Computed values

[r2SCAN+rVV10] low-cristobalite SiO2(101) (single-silanol coverage: 4.9 nm⁻²), gain peak (mostly the antisymmetric deformation of CH3 bonded to O) in the infrared difference spectrum (after less before, reacting groups only, field normal to the surface, 20 cm-1 line width) of the step O-H* + Hf(OMe)4 → O-Hf(OMe)3* + MeOH, cell covering 1.6 square nanometres (remark: such values missed their lab check in r2SCAN+rVV10; the product may have lower forms): harmonic wavenumber = 1487 cm-1
[BEEF-vdW on rescaled rev-vdW-DF2 geometries] I_Si defect 0.6 Å beneath the Co/Si-terminated (100) surface of CoSi, I shifts off the site during geometry optimization (remark: the same calculation in rev-vdW-DF2 missed its lab check on pure metals): segregation energy (from the like site 4.4 Å deep, negative if this site is favored) = -4.95 eV
[RPBE//rev-vdW-DF2] the reaction SiBr3* → SiBr2* + Br* on Si-terminated tetragonal MoSi2(112) (remark: not checked against measurements): reaction energy (each species adsorbed separately) = -0.25 eV
[r2SCAN on HSE06 geometries] diamond cubic Si (Fd-3m), N on Si's site next to a vacancy of Si, charge 0, spin 1/2, about Cs symmetry, nucleus: Si with 4 Si at 2.36 Å, 5.92 Å from the atom with the most spin, mean of 2 alike (remark: the isotropic part lacks core polarization): isotropic ²⁹Si hyperfine coupling a = -13.4 MHz, axial ²⁹Si hyperfine coupling b (A∥ = a + 2b) = -2.06 MHz
[ωB97M-V/SMD//B3LYP-D4] Si(OH)3-SiH3 + HO2⁻ reaction in water (Si–Si bond oxidation, silicon cluster model), microsolvated by 2 additional H2O, c(etchant) = 1 mol/L, oxidation in multiple steps (remark: this method missed its lab check): gas-phase electronic part of the Gibbs energy barrier at 25 °C = 24.6 kJ/mol, continuum solvation part of the Gibbs energy barrier at 25 °C = 8.6 kJ/mol, zero-point part of the Gibbs energy barrier at 25 °C = -5.7 kJ/mol, thermal enthalpy part of the Gibbs energy barrier at 25 °C = -0.2 kJ/mol, entropic (-TΔS) part of the Gibbs energy barrier at 25 °C = 2.5 kJ/mol
[r2SCAN on HSE06 geometries] monoclinic GaInO4Zn (P2/m), pair made of a H interstitial and a F interstitial, Ga and Zn ordered in rows, charge +1, spin 1/2, about C1 symmetry, nucleus: H with 1 O at 0.97 Å, part of the defect, 5.74 Å from the atom with the most spin (remark: a lower, rearranged state exists): isotropic ¹H hyperfine coupling a = -0.15 MHz, axial ¹H hyperfine coupling b (A∥ = a + 2b) = 0.84 MHz, net spin on the atom (in its Voronoi cell) = 0.000 electrons
[r2SCAN+rVV10//rev-vdW-DF2] the reaction Al(N(CH3)2)Br* → AlBr* + N(CH3)2* on Al/Sc-terminated Al3Sc(111) (remark: the same calculation in rev-vdW-DF2 missed its lab check; no saddle was found on the path): energy of the proposed path's top above the adsorbed reactant = 0.73 eV
[r2SCAN+rVV10//rev-vdW-DF2] reaction C6H6* → cyclo[CCHCHCHCHCH]* + H* on Si-terminated C54-TiSi2(111) (remark: the same calculation in rev-vdW-DF2 missed its lab check): activation barrier from the adsorbed reactant = 1.08 eV, energy of the transition state relative to the gas-phase reactant = 0.59 eV